{"compound": "Be32Se31Cl", "space_group": "P-43m", "method": "r²SCAN", "volume per atom [Å^3/atom]": 17.2}
{"compound": "Sr6Sn2O", "space_group": "P21/c, no. 14", "method": "r2SCAN+rVV10", "ΔEf [eV per atom]": -1.16}